Computed values

## HfZrO2S2 (R-3m, #166)
GW (G0W0 from r2SCAN) results
calculated E_gap: 2.5 eV

## BeB2O4 (Iba2, #45)
r2SCAN+rVV10 results
net spin moment: 0.0 Bohr magnetons per atom

## Ti2VAl intermetallic (Fm-3m, #225)
PBE results
V/N: 16 Å³/atom

## CaLu2O4 (calcium lutetium oxide) (Cmcm, #63)
HSE06 results
formation energy: -3.4 eV atom⁻¹

## MgV3O6 (P1)
r2SCAN+U results
ρ: 4.53 g/cc
energy relative to the most stable decomposition products: 27 meV atom⁻¹

## K4Ra2SnAs4 (potassium radium tin arsenide) (Pna2_1, #33)
r2SCAN+rVV10 results
ρ: 4.34 g/cc
E_coh per atom: 2.88 eV atom⁻¹

## Tl2CdF4 (thallium cadmium fluoride) (I4/mmm, #139)
r2SCAN+rVV10 results
net spin moment: 0.0 Bohr magnetons per atom

## CaEu3Ni4 intermetallic (Pmm2, #25)
r2SCAN results
V/N: 22 Å³/atom